First-principles data

Q: What does rev-vdW-DF2 give for the reaction Ru(acac)3* → Ru(acac)2* + acac* on Al-terminated RuAl(100) precovered with 4.3 C2H5 per nm² (1.61 nm² cell, acac: acetylacetonate) (remark: this method missed its lab check on clean surfaces' barriers; a lower path may have been missed; only an estimate, as no saddle converged)?
A: The forward barrier E_a,fwd, referenced to the adsorbed reactant is 1.85 eV and the transition-state energy referenced to the vapour-phase reactant is 1.06 eV.

Task: estimate the optB88-vdW//rev-vdW-DF2 result for the elementary step SiH₃CH₃* ⟶ CH₃* + SiH₃* on NiSi₂(111) (Si termination) precovered with 5.2 CH₂CHCH₂/nm² (surface cell area 1.15 nm²) (remark: the same calculation in rev-vdW-DF2 missed its lab check on clean surfaces' barriers; the surface itself rearranges; the layer has a lower arrangement that the search missed; the barrier may be too high, as the path starts above the reactants' lowest state; the layer rearranges into a higher form than its reference, and a lower one may exist; the search may have missed a lower arrangement of the layer).
Answer: forward barrier E_a,fwd, referenced to the adsorbed reactant 3.53 eV and E_a,rev (from separately adsorbed products) 3.33 eV

Q: What does rev-vdW-DF2 give for the reaction Ni(iPr-amd)* → Ni* + iPr-amd* on Ni/Si-terminated NiSi(010) (axes b < a < c) (iPr-amd: N,N'-diisopropylacetamidinate) (remark: this method missed its lab check)?
A: The forward barrier E_a,fwd, referenced to the adsorbed reactant is 0.98 eV.

Q: What does r2SCAN+rVV10//rev-vdW-DF2 give for the reaction CH₃CH₂I* → C₂H₅* + I* on Mo(110) with 1.1 toluene per nm² preadsorbed (surface cell area 1.75 nm²) (remark: the same calculation in rev-vdW-DF2 missed its lab check on clean surfaces' barriers; further bonds break past the saddle)?
A: The forward barrier E_a,fwd, referenced to the adsorbed reactant is 0.13 eV and the E_a,rev (from separately adsorbed products) is 2.49 eV.